DFT results

Within r2SCAN meta-GGA, a 2D slab of TiSn3S8 in P2/m (1 ML) is found to have a VBM depth below vacuum of 6.8 eV.
Zn incorporated on the In sublattice (Zn_In) (site 1 of 3) in AuInBi in P3m1 (site fraction 1/12) was studied in DFT (PBEsol), where its substitution energy E_sub equals 0.2 eV.